Calculated properties

orthorhombic TaMoSi (Fmmm, orthorhombic); HISS; density of states within about 0.2 eV of the Fermi energy: 0.544 states/eV per atom
rhombohedral zirconium ditelluride (R-3m, rhombohedral), biaxial ε_∥ = +1%, (0001) plane; LDA; density of states within about 0.2 eV of the Fermi energy: 0.338 states/eV per atom; average Fermi velocity: 5.480 10⁵ m/s; ΔE vs. the undeformed cell: 1.546 meV atom⁻¹; ⟨σ_∥⟩ (tension positive): 0.745 GPa
orthorhombic AgSbSe3 (Cmcm, orthorhombic); r2SCAN; density of states within about 0.2 eV of the Fermi energy: 0.135 states/eV per atom
cubic La3CaAu (Pm-3m, cubic), fixed Sr3CaAu cell; vdW-DF-cx; density of states within about 0.2 eV of the Fermi energy: 2.542 states/eV per atom
tetragonal CdSnO2 (I-42d, tetragonal); r2SCAN; density of states within about 0.2 eV of the Fermi energy: 0.123 states/eV per atom
Ti2VMoN2 (Imm2), -2% uniaxial strain along [001]; optPBE-vdW; density of states within about 0.2 eV of the Fermi energy: 0.780 states/eV per atom; ΔE vs. the undeformed cell: 2.767 meV atom⁻¹; σ (uniaxial, tension positive): -3.495 GPa
MgZnAg2 (Fm-3m); OFR2; density of states within about 0.2 eV of the Fermi energy: 0.256 states/eV per atom; average Fermi velocity: 13.44 10⁵ m/s
TiNbPd4 (Pmmm); optB88-vdW; density of states within about 0.2 eV of the Fermi energy: 0.714 states/eV per atom
Gd2BiO2 (I4/mmm); BEEF-vdW; density of states within about 0.2 eV of the Fermi energy: 0.160 states/eV per atom; spin polarization near the Fermi level: -17.70 %; largest local magnetic moment (spin contribution): 6.742 Bohr magnetons
rhombohedral Ga2Al3PBi4 (R3m, rhombohedral), fixed Ga2Al3PSb4 cell; WC; density of states within about 0.2 eV of the Fermi energy: 0.059 states/eV per atom
rhombohedral ScTaP2 (R-3m, rhombohedral); HSEsol+SOC; density of states within about 0.2 eV of the Fermi energy: 0.301 states/eV per atom; average Fermi velocity: 6.102 10⁵ m/s
hexagonal niobium diboride; vdW-DF3-opt2; density of states within about 0.2 eV of the Fermi energy: 0.347 states/eV per atom; average Fermi velocity: 8.116 10⁵ m/s
Ag2CuAl3 (P3m1); PBEsol; density of states within about 0.2 eV of the Fermi energy: 0.285 states/eV per atom; Voigt–Reuss–Hill shear modulus: 45.43 GPa; E_VRH: 119.6 GPa; elastic stiffness coefficient c11: 162.2 GPa; elastic stiffness coefficient c12: 79.27 GPa; elastic stiffness coefficient c13: 70.03 GPa
Hf5Cd (P4/mmm), +1% uniaxial strain along [100]; TM; density of states within about 0.2 eV of the Fermi energy: 1.143 states/eV per atom; ΔE vs. the undeformed cell: 0.839 meV atom⁻¹; σ (uniaxial, tension positive): 1.167 GPa
tetragonal Pb5C4Ge (I-4m2, tetragonal), biaxial ε_∥ = -0.5%, (001) plane; r2SCAN; density of states within about 0.2 eV of the Fermi energy: 0.129 states/eV per atom; ΔE vs. the undeformed cell: 0.397 meV atom⁻¹; ⟨σ_∥⟩ (tension positive): -0.584 GPa
tetragonal CaRhGeSi2 (I4mm, tetragonal), fixed SrRhGeSi2 cell; HSEsol; density of states within about 0.2 eV of the Fermi energy: 0.298 states/eV per atom
Pt3Cu (P4/mmm); PBEsol; density of states within about 0.2 eV of the Fermi energy: 1.379 states/eV per atom; average Fermi velocity: 3.444 10⁵ m/s; isotropically averaged Drude plasma energy: 7.127 eV; ω_p (basal plane): 7.494 eV; c-axis Drude plasma frequency: 6.328 eV; orientation-averaged ρλ product: 4.929 10⁻¹⁶ Ω m²
tetragonal RuCuIn (P4/nmm, tetragonal); LDA; density of states within about 0.2 eV of the Fermi energy: 0.631 states/eV per atom
Ti3Zn2Ga (P-3m1), on the lattice of Sc3Zn2Ga; r2SCAN; density of states within about 0.2 eV of the Fermi energy: 0.908 states/eV per atom; isotropically averaged Drude plasma energy: 2.557 eV; ω_p (basal plane): 2.497 eV; c-axis Drude plasma frequency: 2.672 eV; orientation-averaged ρλ product: 18.25 10⁻¹⁶ Ω m²; ρ_0λ within the basal plane: 18.91 10⁻¹⁶ Ω m²
Hf2NiGa3 (R-3m); LAK; density of states within about 0.2 eV of the Fermi energy: 0.653 states/eV per atom
Co8N (Fm-3m), +4.5% shear strain between [001] and [110]; HSE06 (remark: doubtful: the cells may be in different spin or electronic states, so their differences needn't come from the stated change); density of states within about 0.2 eV of the Fermi energy: 0.159 states/eV per atom; spin polarization near the Fermi level: 36.01 %; largest local magnetic moment (spin contribution): 2.147 Bohr magnetons; ΔE vs. the undeformed cell: -52.50 meV atom⁻¹; shear stress component: 5.438 GPa
orthorhombic ordered Ti0.75Zr0.25 (Cmmm, orthorhombic), fixed Sc3Zr cell; HSEsol; density of states within about 0.2 eV of the Fermi energy: 0.835 states/eV per atom; spin polarization near the Fermi level: 8.70 %; largest local magnetic moment (spin contribution): 1.600 Bohr magnetons
ReFeNi (P3m1); HLE17 (remark: not the ground state); density of states within about 0.2 eV of the Fermi energy: 1.246 states/eV per atom; average Fermi velocity: 3.057 10⁵ m/s; spin polarization near the Fermi level: -35.87 %; largest local magnetic moment (spin contribution): 2.752 Bohr magnetons
orthorhombic TiPt4Al (Cmmm, orthorhombic), biaxial ε_∥ = +1%, (001) plane; MVS; density of states within about 0.2 eV of the Fermi energy: 0.440 states/eV per atom